{"formula": "Ti3VSb2(PO4)6", "sg": "R3", "xc": "r2SCAN+U", "vanadium site moment [μB]": 2.24}